Computed values

1. Sn2S2SeTe (Pm, no. 6), atomically thin sheet, 2 layers: v2-sregTM N(E) within ~0.2 eV of EF 0.096 states/eV per atom